First-principles data

Compound & Symmetry & Case & Theory & Result \\
\hline
ordered Ga0.8Al0.2P & #119 & at 3 GPa & GGA-PBEsol & median optical excitation energy 4.570 eV \\
ordered Hf0.5Zr0.5SiC2 & #156 & +1.5% biaxial strain in the (0001) plane & GGA-PBEsol & threshold energy for strong absorption (10 per micrometer) 1.017 eV; power reflection coefficient at 589 nm 31.48 %; refractive index at 589 nm 3.399; optical constant k at λ = 589 nm 0.701; refractive index at 193 nm 2.210; optical constant k at λ = 193 nm 2.442 \\
A15 Ti3Ir & - & +2% uniaxial strain along [001], other dimensions held & HSEsol & mean density of states in a window of roughly ±0.2 eV centred on EF 0.787 states/eV per atom; E_strain 2.929 meV/atom; uniaxial stress (tension positive) 3.268 GPa \\
TaMoSi2C4 & #156 & - & PET-OMat-S (machine-learned potential) & G_VRH 74.76 GPa; aggregate Young's modulus Y (VRH) 199.3 GPa; elastic constant C11 325.0 GPa; elastic constant C12 115.9 GPa; elastic constant C13 128.9 GPa; elastic constant C33 407.3 GPa \\